DFT results

Compound, Space group, System, Theory, Energy relative to the Cm order with 52% unlike pairs [meV/atom]
Ir₅Pt₃Ni₂, Cm, "Cm site ordering, fraction of unlike pairs = 48%", PET-OMat-S (machine-learned potential), -16.47